Calculated properties

HSE run on tetragonal ZrSiO4 in #141, rhodium at the silicon position, chemical potentials referenced to the elemental phases (remark: a hybrid suits this metal reservoir poorly; not checked against measurements) finished: formation energy in the -2 charge state with the Fermi level at the valence band maximum = 16.62 eV, formation energy in the -3 charge state with the Fermi level at the valence band maximum = 22.11 eV, formation energy in the -4 charge state with the Fermi level at the valence band maximum = 27.76 eV
r2SCAN+rVV10 with HSE06 band edges run on 1T-HfS2, barium at the hafnium position, dopant-favourable growth limit, (Δμ_Ba, Δμ_Hf) = (-5.23, -5.1) eV with respect to the elements (remark: a lower state may be missing; not checked against measurements) finished: formation energy in the -2 charge state with the Fermi level at the valence band maximum = 6.23 eV
r2SCAN+rVV10 with HSE06 band edges run on Al4Sb3As in P-43m, interstitial Ru, an ordered alloy, in the growth that favours it most, with chemical potentials relative to the elements of -1.3 eV for Ru (remark: a lower state may be missing; not checked against measurements) finished: formation energy in the +2 charge state with the Fermi level at the valence band maximum = 1.97 eV, formation energy in the +1 charge state with the Fermi level at the valence band maximum = 2.41 eV, formation energy in the 0 charge state with the Fermi level at the valence band maximum = 3.15 eV, formation energy in the -1 charge state with the Fermi level at the valence band maximum = 4.54 eV, midgap formation energy = 3.13 eV
r2SCAN with HSE06 band edges run on LiNbO3-type LiTaO3, cobalt at the tantalum position, dopant-favourable growth limit, (Δμ_Co, Δμ_Ta) = (-1.77, -8.36) eV with respect to the elements (remark: not checked against measurements) finished: formation energy in the -3 charge state with the Fermi level at the valence band maximum = 10.37 eV, midgap formation energy = 1.74 eV
r2SCAN with HSE06 band edges run on cubic BAs, rhenium at the boron position, dopant-favourable growth limit, (Δμ_Re, Δμ_B) = (-0.89, -0.24) eV with respect to the elements (remark: not checked against measurements) finished: formation energy in the +2 charge state with the Fermi level at the valence band maximum = 5.34 eV, formation energy in the +1 charge state with the Fermi level at the valence band maximum = 4.74 eV, formation energy in the 0 charge state with the Fermi level at the valence band maximum = 4.71 eV, formation energy in the -1 charge state with the Fermi level at the valence band maximum = 6.57 eV, formation energy in the -2 charge state with the Fermi level at the valence band maximum = 8.73 eV, midgap formation energy = 4.71 eV
r2SCAN+rVV10 with HSE06 band edges run on tetragonal Al2SbAs in #115, tellurium at the antimony position, ordered alloy, under the most favorable growth conditions for the defect, Δμ_Te = -0.88 eV and Δμ_Sb = -0.48 eV relative to the elemental phases (remark: not checked against measurements) finished: formation energy in the +1 charge state with the Fermi level at the valence band maximum = -0.69 eV, midgap formation energy = -0.02 eV
r2SCAN with HSE06 band edges run on bixbyite La2O3, magnesium at the lanthanum position, Wyckoff 8a site with 6 O neighbours, mean distance 2.45 Å, under the most favourable growth conditions, Δμ_Mg = -4.85 eV and Δμ_La = -7.53 eV relative to the elemental phases (remark: not checked against measurements) finished: formation energy in the +2 charge state with the Fermi level at the valence band maximum = 1.10 eV, formation energy in the +1 charge state with the Fermi level at the valence band maximum = 1.81 eV, formation energy in the 0 charge state with the Fermi level at the valence band maximum = 3.14 eV, formation energy in the -1 charge state with the Fermi level at the valence band maximum = 4.14 eV, midgap formation energy = 1.68 eV
r2SCAN+rVV10 with HSE06 band edges run on tetragonal MgZnSe2 in #115, tungsten in an interstitial position, ordered alloy, at the chemical-potential limit that minimizes the defect formation energy, μ_W = 0 eV referenced to the element (remark: a lower state may be missing; not checked against measurements) finished: formation energy in the +2 charge state with the Fermi level at the valence band maximum = 2.20 eV, formation energy in the +1 charge state with the Fermi level at the valence band maximum = 3.92 eV, formation energy in the 0 charge state with the Fermi level at the valence band maximum = 6.49 eV, formation energy in the -1 charge state with the Fermi level at the valence band maximum = 9.29 eV, midgap formation energy = 5.14 eV
r2SCAN with HSE06 band edges run on zinc-blende GeSi in #216, palladium at the germanium position, dopant-favourable growth limit, (Δμ_Pd, Δμ_Ge) = (-1.02, 0) eV with respect to the elements (remark: not checked against measurements) finished: formation energy in the +1 charge state with the Fermi level at the valence band maximum = 1.80 eV
HSE run on cristobalite-like GeSe2 in I-42d, Sn on Se's site, with the pure elements as reservoirs (remark: not checked against measurements) finished: formation energy in the +2 charge state with the Fermi level at the valence band maximum = -0.04 eV
r2SCAN with HSE06 band edges run on cubic Ga7AlAs8 in #216, platinum at the gallium position, ordered alloy, Wyckoff position 4a, neighbors: 4 As, mean distance 2.46 Å, optimal growth conditions for incorporation on this site, element-referenced chemical potentials Pt: -1.24 eV, Ga: -0.64 eV (remark: the defect may not keep this charge in a larger cell; not checked against measurements) finished: formation energy in the -3 charge state with the Fermi level at the valence band maximum = 6.39 eV
r2SCAN with HSE06 band edges run on CuAu-I GaAlAs2, nickel at the gallium position, ordered alloy, under the most favorable growth conditions for the defect, Δμ_Ni = -0.36 eV and Δμ_Ga = -0.67 eV relative to the elemental phases (remark: the defect may not keep this charge in a larger cell; not checked against measurements) finished: formation energy in the +2 charge state with the Fermi level at the valence band maximum = 1.87 eV, formation energy in the +1 charge state with the Fermi level at the valence band maximum = 1.68 eV
r2SCAN+rVV10 with HSE06 band edges run on cubic Mg3CdTe4 in #215, yttrium at the cadmium position, ordered alloy, under the most favorable growth conditions for the defect, Δμ_Y = -2.67 eV and Δμ_Cd = 0 eV relative to the elemental phases (remark: not checked against measurements) finished: formation energy in the +1 charge state with the Fermi level at the valence band maximum = -0.40 eV, formation energy in the -1 charge state with the Fermi level at the valence band maximum = 5.28 eV, midgap formation energy = 0.98 eV
r2SCAN+rVV10 with HSE06 band edges run on triclinic Ge4SeS3 in #2, molybdenum in an interstitial position, ordered alloy, at the chemical-potential limit that minimizes the defect formation energy, μ_Mo = -1.78 eV referenced to the element (remark: a lower state may be missing; not checked against measurements) finished: formation energy in the +3 charge state with the Fermi level at the valence band maximum = 2.23 eV, formation energy in the +2 charge state with the Fermi level at the valence band maximum = 2.56 eV, formation energy in the +1 charge state with the Fermi level at the valence band maximum = 3.51 eV, formation energy in the 0 charge state with the Fermi level at the valence band maximum = 4.16 eV, formation energy in the -1 charge state with the Fermi level at the valence band maximum = 5.36 eV, formation energy in the -2 charge state with the Fermi level at the valence band maximum = 6.44 eV
r2SCAN with HSE06 band edges + a polaron self-interaction correction run on YAG (Y3Al5O12) in #230, lithium at the aluminum position, substituting at Wyckoff site 24d with 4 O around it at a mean 1.77 Å, best-case growth environment for doping, Li and Al chemical potentials -2.83 and -6.85 eV versus their elemental reservoirs (remark: not checked against measurements) finished: formation energy in the -1 charge state with the Fermi level at the valence band maximum = 4.85 eV
HSE run on 3R-MoS2 in R3m, interstitial B, with the pure elements as reservoirs (remark: a lower state may be missing; not checked against measurements) finished: formation energy in the -2 charge state with the Fermi level at the valence band maximum = 5.37 eV